Calculated properties

β-ZrSi [#63], +2% biaxial strain parallel to (010) by r2SCAN meta-GGA → d_max from Si to its first coordination shell 2.914 Å, strain component in the direction normal to (010) -0.801 %
Mg2NiAg [Fm-3m] by HSE06 hybrid DFT (remark: doubtful: it includes the strain energy of another functional's geometry) → heat of formation -0.14 eV/atom
Li2MgZnSb2 [P-4m2] by HSE06 hybrid DFT → calculated VBM–CBM gap 1.52 eV
orthorhombic ordered HfSi0.75Ge0.25 [#25] by r²SCAN+SOC → heat of formation -0.51 eV/atom
rhombohedral In4BSb5 [#160] by DFT (PBEsol) → softest optical mode frequency at q = 0 (negative if unstable) 24.79 cm-1
O1-NiO2 [#164], +1.5% [1-100] uniaxial strain by optPBE-vdW → strain energy 1.987 meV/atom, axial stress under uniaxial loading (tensile positive) 4.352 GPa
orthorhombic ordered Ge1.5Si1.5C [#25], at 1.5 GPa by DFT-LDA → D(E) averaged from about 0.2 eV below to about 0.2 eV above EF 0.079 states/eV per atom
rhombohedral LaY3O6 [#146] by DFT (PBEsol) → softest optical mode frequency at q = 0 (negative if unstable) 129.4 cm-1, average high-frequency dielectric constant 4.364, n_avg (long-wavelength limit, mean over directions) 2.089, Δn (ne − no) -0.055
CsKSb2SSe3 [P1] by DFT-LDA → mean atomic volume 32.7 A^3/atom
orthorhombic W2IrPt [#65] by PET-OMat-S (machine-learned potential) → bulk modulus K 303 GPa
orthorhombic Nb4Cu [#69] by r2SCAN meta-GGA (remark: without LO-TO splitting) → top zone-centre optical mode 221 cm-1
tetragonal Fe3Ir4Ga [#123] by SevenNet-0 (machine-learned potential) (remark: doubtful: it relaxed to a cell whose proportions differ from the given one's by over 8%; without LO-TO splitting) → top zone-centre optical mode 255 cm-1